Simulation summary

Hf2ZrRh (P4/mmm), Zr_i (q = 0), 32-atom simulation cell, with respect to the elemental phases; MACE-MPA-0 (machine-learned potential); ΔEf 3.5 eV
GeSi13 (Cm), Ge_i (q = 0), Ge-rich environment, 28 atoms per supercell; rev-vdW-DF2 (remark: doubtful: it includes the strain energy of another functional's geometry); ΔEf 4.4 eV